{"compound": "Ti6PtGe2 (10-10)", "space_group": "P-62m, #189", "system": "slab thickness = 6.2 Å", "method": "GAM", "calculated bandgap energy [eV]": 0.0}
{"compound": "YB6", "space_group": "Pm-3m, #221", "system": "Ga-on-B substitution (Ga_{B}), site fraction 1/24", "method": "DFT-r2SCAN", "substitution energy E_sub [eV]": 3.4}
{"compound": "NiAgAl2", "space_group": "P4/mmm", "system": "(110) surface, 8.2 Å film", "method": "DFT-HSE06", "calculated bandgap energy [eV]": 0.0}
{"compound": "ScInSb6Se8Te4", "system": "nanosheet", "method": "DFT-r2SCAN", "remark": "doubtful", "EA [eV]": 5.1}
{"compound": "TaRu3B", "space_group": "Pm-3m, #221", "system": "neutral B vacancy (V_{B}), vs. pure elements, 35 atoms/cell", "method": "DFT-r2SCAN", "ΔE_f [eV]": -0.1}
{"compound": "CsRbTlBi", "space_group": "Imm2", "system": "(010) surface, 15.7 Å film", "method": "DFT (LDA)", "EA [eV]": 2.4}
{"compound": "Hf2NbGe", "space_group": "P4/mmm, #123", "method": "vdW-DF3-opt2", "remark": "doubtful: it includes the strain energy of another functional's geometry", "E_f [eV atom⁻¹]": -0.4}
{"compound": "TaCuZn2 (110)", "space_group": "P4mm, #99", "system": "slab thickness = 4.0 Å", "method": "DFT-PBEsol", "density of states N(E) averaged over approximately E_F ± 0.2 eV [states/eV per atom]": 0.690}
{"compound": "Y4CuZn2Ga", "space_group": "R-3m, #166", "system": "Hg-on-Zn substitution (Hg_{Zn}), site fraction 1/8", "method": "r²SCAN+SOC", "density of states N(E) averaged over approximately E_F ± 0.4 eV [states/eV per atom]": 0.721}
{"compound": "Ag5In3", "space_group": "P3m1", "system": "Ni substituting for Ag (site 3 of 5), 1 in 20", "method": "r²SCAN+rVV10", "density of states N(E) averaged over approximately E_F ± 0.4 eV [states/eV per atom]": 0.370}
{"compound": "Yb5Cu2Cd", "space_group": "I4/mcm, #140", "system": "neutral Cd vacancy (V_{Cd}), 32-site supercell", "method": "DFT-HSE06", "remark": "doubtful", "density of states N(E) averaged over approximately E_F ± 0.4 eV [states/eV per atom]": 0.523}
{"compound": "TiAuAl (11-20)", "space_group": "P6_3/mmc, #194", "system": "slab thickness = 8.8 Å", "method": "DFT-HSE06", "density of states N(E) averaged over approximately E_F ± 0.2 eV [states/eV per atom]": 0.725}
{"compound": "Ga7P2As5", "space_group": "Cm, #8", "system": "neutral Ga vacancy (V_{Ga}) (site 5 of 7), vs. pure elements, 28 atoms/cell", "method": "DFT-r2SCAN", "ΔE_f [eV]": 3.8}
{"compound": "La2PtAuZn4", "space_group": "Amm2", "system": "Cu substituting for Pt, 1 in 4", "method": "MS-PBEl", "remark": "doubtful: it includes the strain energy of another functional's geometry", "substitution energy E_sub [eV]": 1.6}
{"compound": "Y5Ni2Sn", "space_group": "Fmmm, #69", "system": "neutral antisite Sn on the Ni sublattice (Sn_{Ni}), 32-site supercell", "method": "DFT-r2SCAN", "avg. 1NN radial relaxation around the defect (+ outward, − inward) [Å]": 0.131, "maximum atomic displacement in the host lattice [Å]": 0.233}
{"compound": "IrCo2Pt (11-20)", "space_group": "R-3m, #166", "system": "slab thickness = 5.3 Å", "method": "PBEsol+SOC", "density of states N(E) averaged over approximately E_F ± 0.2 eV [states/eV per atom]": 1.549, "largest single-site spin moment (m_max) [μB]": 1.949, "maximum absolute site-resolved orbital moment m_orb [μB]": 0.094}